When PdTeSe (No. 156) is calculated with SCAN, the density of states within about 0.2 eV of the Fermi level is 0.411 states/eV per atom and the mean Fermi velocity is 6.261 10⁵ m/s.

When ScPt2In (Cmcm) is calculated with WC, the density of states within about 0.2 eV of the Fermi level is 0.492 states/eV per atom.

We ran r2SCAN on the Ti-V-Mo compound TiV₄Mo₃ (No. 123) and found that its density of states within about 0.2 eV of the Fermi level is 1.250 states/eV per atom.

When aluminum tantalum carbide (Al₂TaC₃) (No. 164) (+2% biaxial strain parallel to (101̄0)) is calculated with BEEF-vdW, the density of states within about 0.2 eV of the Fermi level is 0.294 states/eV per atom, the energy relative to the unstrained cell is 10.63 meV/atom and the mean in-plane stress, positive in tension is 8.132 GPa.